tetragonal Ru2FeNiAl4 in P4mm by HSEsol → largest local magnetic moment (spin contribution) 2.616 μB
rhombohedral NiGeO3 in R32 by AM05 → largest local magnetic moment (spin contribution) 1.534 μB